DFT results

formula & system & functional & remark & log10 θ_mol,eq (fractional, non-reactive) at 250 °C \\
\hline
amorphous SiO2 with 4.1 OH per nm², carrying the product of O-H* + Ru(dmpd)2 → O-Ru(dmpd)* + Hdmpd & H2 adsorbed, lateral cell area 1.45 nm², under 10 Pa of gas & transition-state theory on rev-vdW-DF2//r2SCAN+rVV10 & not checked against measurements; one patch of a glass that a learned potential made; the precursor's own reaction is doubtful; the slab has a lower form & -6.3 \\
NH2/NH-terminated amorphous Si3N4 (4.3 NH2/nm², 4.3 NH/nm²) & pinacolborane adsorbed, lateral cell area 1.16 nm², under 10 Pa of gas & transition-state theory on ωB97M-V//r2SCAN+rVV10 & not checked against measurements; one patch of a glass that a learned potential made; the slab has a lower form & -5.5 \\